Computed values

Ru5TaZr2B2 (space group P4/mbm); r²SCAN; states at the Fermi level 0.26 per eV per atom
CdYKSe3 (space group Cmcm); r²SCAN+rVV10; mean Bader charge (K) 0.83 e; mean Bader charge (Y) 1.97 e; mean Bader charge (Cd) 0.63 e; mean Bader charge (Se) -1.14 e